Q: What does ωB97X-D3(BJ) give for gaseous Co(acac)(C4H6)⁻ (quartet, anion of: (acetylacetonato)(butadiene)cobalt) (remark: a ground state's spin is unsure)?
A: The O-Co-O bond angle is 89 deg.